Computed values

Crystal	Symmetry	System	Method	N(E) within ~0.4 eV of E_F [states/eV per atom]
BaCo2B2	I4/mmm, No. 139	-	DFT (r2SCAN)	0.379
Hf3Zr9O4	R32, No. 155	neutral oxygen-site vacancy (next to 3 Hf and 3 Zr), 32-atom cell	DFT (PBEsol)	0.647